## 4H-carborundum (P63mc), O dopant on a C site neighboring a Si-on-C antisite, 4H polytype, charge +1, spin 1/2, on the hexagonal site of C and the quasi-cubic site of C, about Cs symmetry, nucleus: Si with 4 C at 1.85 to 1.88 Å, 2.93 Å from the atom with the most spin, mean of 2 alike
DD-PBE0 on HSE06 geometries results
remark: this charge is never the stable one
Voronoi atomic spin population ρ: 0.022 electrons

## monoclinic hafnium(IV) oxide (P21/c), In dopant on a Hf site neighboring a Nb dopant on a Hf site, charge +1, spin 1/2, about C1 symmetry, nucleus: Hf with 7 O at 2.04 to 2.20 Å, 2.14 Å from the atom with the most spin
DD-PBE0 on HSE06 geometries results
Voronoi atomic spin population ρ: -0.014 electrons